First-principles data

With PBEsol, we obtain for RuCaSrO4 (I4mm) a cell volume per atom of 12.8 Å³/atom.
Calculations on PbTiSr2O6 (P4/mmm) with PBEsol yield a cell volume per atom of 13.5 Å³/atom.
Calculations on InGaSb2 (P3m1) with MACE-MPA-0 (machine-learned potential) yield a cell volume per atom of 32.9 Å³/atom.
Calculations on ordered GaP0.5Sb0.5 (P-4m2) (under biaxial strain of +1.2% in the (001) plane) with PBE yield a cell volume per atom of 25.5 Å³/atom.
With CHGNet 0.3.0+D3(BJ) (machine-learned potential), we obtain for InAlO3 (Imma) (+1% biaxial strain in the (010) plane) a cell volume per atom of 10.2 Å³/atom.
Calculations on Hf3Ti2Zr2Si5 (C2) (P = 3 GPa) with PET-MAD-S 1.6 (machine-learned potential) yield a cell volume per atom of 17.3 Å³/atom.
With PBE, we obtain for Ru2HfY (P4/mmm) (under biaxial strain of -1.2% in the (001) plane) a cell volume per atom of 18.1 Å³/atom.
With GFN1-xTB (tight binding), we obtain for AlGa5P6 (P3m1) (-1% uniaxial strain parallel to [1-100]) a cell volume per atom of 22.2 Å³/atom.